DFT results

[r²SCAN] BaMnRhP2 in I-4m2, neutral Ba vacancy, 25-atom cell (remark: doubtful): spin polarisation near the Fermi level = -10.75 %, net spin moment of the cell = 7.402 μB, largest spin moment on one atom = 2.238 μB
[rVV10] SnZnSSe in P3m1, trigonal: electron effective mass = 0.13 electron masses
[GGA-PBEsol] SrCaLa2Ag2Te6 in Pm, monoclinic: volume = 31.3 Å³ per atom
[r²SCAN+D3(BJ)] Mg3ScZr2 in C2/m, monoclinic, neutral missing Mg atom (next to 8 Mg, 2 Sc and 2 Zr), relative to the pure elements, supercell of 36 atoms: formation energy = 1.68 eV
[HSEsol] Sc4GeO8 in C2/m, (100) surface, 15.1 Å film: ionization energy = 9.01 eV
[MACE-MPA-0 (machine-learned potential)] Sr3Zr2PbO9 in P-3m1, trigonal: highest zone-centre vibration of the computed cell = 780.8 cm⁻¹
[GGA-PBEsol] FrCrSe2, (11-20) surface slab, about 8 Å thick, orientation given in the ordered crystal's axes, with cesium in place of the outermost francium: mean distance to the nearest neighbour = 2.716 Å, height between the outermost atoms = 7.037 Å, distance from a replaced site to the nearest atom of the rest of the film = 3.802 Å
[HISS] NbV6Mo2 in C2/m: density of states within about 0.2 eV of the Fermi level = 0.907 states/eV per atom
[rVV10] RuPdPtO6 in P312, trigonal: bulk modulus = 78 GPa
[LDA] K2BaTa3O9 in P-3m1: density of states within about 0.4 eV of the Fermi level = 0.144 states/eV per atom
[rVV10] YSI in Pmmn, sheet, 1 layer: electron effective mass = 0.55 electron masses
[HSE] HgZn2S3 in Pmm2, Cd substituting for Hg, 25% Cd: calculated widest gap near the Fermi level = 2.075 eV, calculated gap between filled and empty levels = 2.075 eV